DFT results

Task: estimate the RPBE ΔSCF on r2SCAN+rVV10 geometries result for a surface Ir atom (bonded to 9 Ir, and to O of the adsorbate; level with the adsorbate-free surface's top heavy atom; one of 2 alike) beside the adsorbed product of the step Cu(acac)2 → Cu(acac)* + acac* on adsorbate-free Ir (111) facet (θ = 0.98 nm⁻²) (remark: its lab check passed, but had no case like this; the product may have lower forms).
Answer: Ir 4f7/2 BE (vs. EF, one-point calibration to experiment) 60.64 eV and ΔBE(Ir 4f7/2) vs. the substrate peak -0.17 eV